Calculated properties

Crystal  Case  Functional  Remark  Result
the third transition state in the aqueous cleavage of the Si-C bond of SiF3-CH3 (a cluster model of a low-k organosilicate) by water (helped by ethylenediamine)  3 further explicit waters, etchant at 1 mol/L, associative path; at this point: Si-C breaks and H transfer  B3LYP-D4/C-PCM  -  Si-C distance (bond to the leaving group) 2.482 Å; magnitude of the imaginary frequency 1262 cm-1
first transition state in the aqueous cleavage of the Si-C bond of Si(CH2SiH3)F2-CH2SiH3 (a cluster model of SiC or SiCO) by F⁻  3 further explicit waters, etchant at 1 mol/L, associative path; at this point: Si-F forms  B3LYP-D4/C-PCM  -  Si-C distance (bond to the leaving group) 1.849 Å; magnitude of the imaginary frequency 88 cm-1; Si-F distance (forming bond) 2.487 Å; angle between the forming bond and the bond to the leaving group 81 degrees
second transition state in the aqueous cleavage of the Si-C bond of SiF3-CH3 (a cluster model of a low-k organosilicate) by water  3 further explicit waters, in pure water, associative path; at this point: Si-C breaks and 2 H transfers  B3LYP-D4/C-PCM  -  Si-C distance (bond to the leaving group) 2.041 Å; magnitude of the imaginary frequency 1211 cm-1
second transition state in the aqueous cleavage of the Si-C bond of SiF3-CH3 (a cluster model of a low-k organosilicate) by HF  2 further explicit waters, etchant at 1 mol/L, associative path; at this point: Si-O forms, Si-C breaks and 2 H transfers  B3LYP-D4/C-PCM  -  Si-C distance (bond to the leaving group) 2.024 Å; magnitude of the imaginary frequency 1072 cm-1; Si-O distance (forming bond) 3.038 Å; angle between the forming bond and the bond to the leaving group 59 degrees
the gas-phase silylation SiCl(CH3)3 + SiH4 → CH3SiCl(CH3)SiH3 + CH4  -  ωB97X-D3(BJ)  -  Si-C distance (reacting bond in the first reactant) 1.86 Å; Si-C Mayer bond order (reacting bond in the first reactant) 1.15; Hirshfeld charge on the Si in the first reactant 0.39 e; H-Si distance (reacting bond in the second reactant) 1.48 Å; H-Si Mayer bond order (reacting bond in the second reactant) 0.96
gaseous Si(iPr)F2⁻  singlet, anion of: difluoro(isopropyl)silicon  ωB97X-D3(BJ)  -  Si-C distance (center to ligand) 1.952 Å; Si-F distance (center to ligand) 1.690 Å; C-Si-F angle 96 degrees; F-Si-F angle 98 degrees
the gas-phase reaction Si(CH3)3(OCH3) + Si(CH3)(OSiH3)3 → Si(CH3)4 + Si(OCH3)(OSiH3)3  second reactant: a molecular model of a methyl; surface modeled: a low-k organosilicate  ωB97X-D3(BJ)  -  Si-C distance (new bond in the first product) 1.88 Å; Si-C Mayer bond order (new bond in the first product) 1.12; Hirshfeld charge on the Si in the first product 0.39 e; Si-O distance (new bond in the second product) 1.62 Å; Si-O Mayer bond order (new bond in the second product) 1.24; Hirshfeld charge on the Si at the reaction site in the second product 0.60 e
gas-phase reaction Ru(tmm)(CO)2 + Si(CH3)(OSiH3)3 → Ru(Si(OSiH3)3)(CH3)(tmm)(CO)2  second reactant: a molecular model of a methyl; surface modeled: a low-k organosilicate; tmm: trimethylenemethane  ωB97X-D3(BJ)  -  Si-C distance (broken bond, in the product) 4.34 Å; Si-C Mayer bond order (broken bond, in the product) 0.00; Ru-Si distance (new bond in the product) 2.37 Å; Ru-Si Mayer bond order (new bond in the product) 0.78; Ru-C distance (new bond in the product) 2.17 Å; Ru-C Mayer bond order (new bond in the product) 0.90
the first transition state in the aqueous cleavage of the Si-C bond of Si(OSiH3)2(OH)-CH3 (a cluster model of a low-k organosilicate) by OH⁻  3 further explicit waters, etchant at 1 mol/L, associative path; at this point: Si-O forms and H transfer  B3LYP-D4/C-PCM  -  Si-C distance (bond to the leaving group) 1.857 Å; magnitude of the imaginary frequency 129 cm-1; Si-O distance (forming bond) 2.454 Å; angle between the forming bond and the bond to the leaving group 82 degrees
gaseous Si(nPr)F2  name: difluoro(propyl)silicon  ωB97X-D3(BJ)  -  Si-C distance (center to ligand) 1.874 Å; Si-F distance (center to ligand) 1.607 Å; C-Si-F angle 108 degrees; F-Si-F angle 106 degrees
transition state of the gas-phase reaction Hf(CH3)2Cp2 + Si(OH)(OSiH3)3 → Hf(CH3)Cp2(OH) + Si(CH3)(OSiH3)3  singlet path; second reactant: a molecular model of a lone silanol; surface modeled: silica  ωB97X-D3(BJ)  -  Si-C distance (forming bond) 2.41 Å; Si-C Mayer bond order (forming bond) 0.35
the product complex of the gas-phase reaction Al(CH3CH(CH3)O)(CH3)2 + Si(OCH3)(OSiH3)3 → Al(CH3CH(CH3)O)(CH3O)(CH3) + Si(CH3)(OSiH3)3  singlet; second reactant: a molecular model of a methoxy group; surface modeled: silica  ωB97X-D3(BJ)  -  Si-C distance (bond that the reaction forms) 1.84 Å; Si-C Mayer bond order (bond that the reaction forms) 1.24
reactant complex (RC) for Al(CH₃)₃ + Si(NH₂)(OSiH₃)₃ → Al(CH₃)₂(NH₂) + Si(CH₃)(OSiH₃)₃ in the gas phase  singlet; second reactant: a molecular model of an amino group on oxide; surface modeled: silicon oxynitride  ωB97X-D3(BJ)  -  Si-C distance (bond that the reaction forms) 3.49 Å; Si-C Mayer bond order (bond that the reaction forms) 0.05
second transition state in the aqueous oxidation of the Si-C bond of Si(OH)3-CH3 (a cluster model of a low-k organosilicate) by H2O2 with F⁻  3 further explicit waters, etchant at 1 mol/L, its parts already together, multistep oxidation; at this point: C-O forms, Si-C breaks, O-O breaks and H transfer  B3LYP-D4/C-PCM  -  Si-C distance (bond to the leaving group) 2.072 Å; magnitude of the imaginary frequency 597 cm-1
aqueous-phase Si(NH₂)₃-CH₂SiH₃  before any attack on the bond shown by the dash  B3LYP-D4/C-PCM  -  Si-C distance (bond to the leaving group) 1.873 Å
In(CH₃)₃ + SiCl₄ → In(CH₃)₂Cl + SiCl₃CH₃ ligand-exchange transition state in the gas phase  singlet path  ωB97X-D3(BJ)  -  Si-C distance (forming bond) 2.46 Å; Si-C Mayer bond order (forming bond) 0.46
complex of Pt(CH₂CHCH₂)(SiH₃) with SiH₃CH₂CHCH₂ resulting from gas-phase silyl group transfer between Pt(CH₂CHCH₂)₂ and Si₂H₆  singlet  ωB97X-D3(BJ)  -  Si-C distance (bond that the reaction forms) 1.88 Å; Si-C Mayer bond order (bond that the reaction forms) 1.04
gaseous SiMe3(hfac)  hfac: hexafluoroacetylacetonato  PBE0-D3(BJ)  -  Si-C distance (centre to ligand) 1.857 Å; shortest Si-O distance (centre to ligand) 1.706 Å; longest Si-O distance (centre to ligand) 3.239 Å; intrinsic atomic orbital charge on the central Si 1.39 e; Bader charge on the central Si 2.95 e
gaseous Si(nPr)Cl3  -  PBE0-D3(BJ)  -  Si-C distance (centre to ligand) 1.847 Å; Si-Cl distance (centre to ligand) 2.042 Å; intrinsic atomic orbital charge on the central Si 1.16 e; Bader charge on the central Si 2.90 e
Ga(CH₃)₃ + Si₂H₆ → GaH(CH₃)₂ + CH₃SiH₂SiH₃ ligand-exchange transition state in the gas phase  singlet path  ωB97X-D3(BJ)  -  Si-C distance (forming bond) 2.26 Å; Si-C Mayer bond order (forming bond) 0.57
gaseous Si(CH2tBu)Cl3⁺  doublet, cation of: trichloro(neopentyl)silane  ωB97X-D3(BJ)  -  Si-C distance (center to ligand) 2.029 Å; Si-Cl distance (center to ligand) 1.995 Å; smallest C-Si-Cl angle 101 degrees; largest C-Si-Cl angle 109 degrees; Cl-Si-Cl angle 113 degrees
gas-phase reaction Ru(C2H5)Cp(CO) + Si(CH3)(OSiH3)3 → Ru(Si(OSiH3)3)(C2H5)(CH3)Cp(CO)  second reactant: a molecular model of a methyl; surface modeled: a low-k organosilicate  ωB97X-D3(BJ)  -  Si-C distance (broken bond, in the product) 2.60 Å; Si-C Mayer bond order (broken bond, in the product) 0.13; Ru-Si distance (new bond in the product) 2.34 Å; Ru-Si Mayer bond order (new bond in the product) 0.80; Ru-C distance (new bond in the product) 2.16 Å; Ru-C Mayer bond order (new bond in the product) 0.86
first transition state in the aqueous cleavage of the Si-C bond of SiF3-CH3 (a cluster model of a low-k organosilicate) by HF  4 further explicit waters, etchant at 1 mol/L, associative path; at this point: Si-F forms and H transfer  B3LYP-D4/C-PCM  -  Si-C distance (bond to the leaving group) 1.826 Å; magnitude of the imaginary frequency 80 cm-1; Si-F distance (forming bond) 2.599 Å; angle between the forming bond and the bond to the leaving group 78 degrees
transition state of the gas-phase reaction HfCpCl3 + cyclo[NHSiH2NHSiH2] → Hf(NHSiH2NHSiH2(cyclo[CHCHCHCHCH]))Cl3  singlet path; second reactant: a molecular model of a silazane ring of two Si; surface modeled: silicon nitride  ωB97X-D3(BJ)  another of the model's groups binds in the highest saddle, which may lie too low  Si-C distance (forming bond) 2.45 Å; Si-C Mayer bond order (forming bond) 0.30
gaseous SiEtF⁻  doublet, anion of: ethylfluorosilicon  ωB97X-D3(BJ)  -  Si-C distance (center to ligand) 1.950 Å; Si-F distance 1.706 Å; C-Si-F angle 96 degrees
the transition state of the gas-phase ligand exchange In(CH3)3 + SiH3N(CH3)2 → In(N(CH3)2)(CH3)2 + SiH3CH3  singlet path  ωB97X-D3(BJ)  -  Si-C distance (forming bond) 2.17 Å; Si-C Mayer bond order (forming bond) 0.69
the transition state of the gas-phase reaction Al(CH3)3 + Si(OH)(OSiH3)3 → Al(CH3)2(OH) + Si(CH3)(OSiH3)3  singlet path; second reactant: a molecular model of a lone silanol; surface modeled: silica  ωB97X-D3(BJ)  -  Si-C distance (forming bond) 1.95 Å; Si-C Mayer bond order (forming bond) 0.99
the second intermediate in the aqueous cleavage of the Si-C bond of Si(NH2)3-CH2SiH3 (a cluster model of SiCN) by HF2⁻  3 further explicit waters, etchant at 1 mol/L, associative path; at this point: adduct  B3LYP-D4/C-PCM  -  Si-C distance (bond to the leaving group) 1.943 Å
product complex of the gas-phase reaction HfCpCl3 + SiH(OSiH3)3 → HfHCl3 + Si(OSiH3)3(cyclo[CHCHCHCHCH])  singlet; second reactant: a molecular model of a hydride; surface modeled: silica  ωB97X-D3(BJ)  -  Si-C distance (bond that the reaction forms) 1.91 Å; Si-C Mayer bond order (bond that the reaction forms) 0.95
first transition state in the aqueous cleavage of the Si-C bond of SiF3-CH2SiH3 (a cluster model of SiC or SiCO) by water  3 further explicit waters, in pure water, associative path; at this point: Si-O forms  B3LYP-D4/C-PCM  -  Si-C distance (bond to the leaving group) 1.834 Å; magnitude of the imaginary frequency 142 cm-1; Si-O distance (forming bond) 2.272 Å; angle between the forming bond and the bond to the leaving group 85 degrees
the transition state of the gas-phase ligand exchange In(CH3)3 + SiH2I2 → In(CH3)2I + SiH2ICH3  singlet path  ωB97X-D3(BJ)  -  Si-C distance (forming bond) 2.19 Å; Si-C Mayer bond order (forming bond) 0.68
the transition state of the gas-phase reaction Ru(C2H5)Cp(CO)2 + cyclo[OSiH2OSiH2OSiH2OSiH2] → Ru(OSiH2OSiH2OSiH2OSiH2CH2CH3)Cp(CO)2  singlet path; second reactant: a molecular model of a siloxane ring of four Si; surface modeled: silica  ωB97X-D3(BJ)  -  Si-C distance (forming bond) 1.95 Å; Si-C Mayer bond order (forming bond) 0.92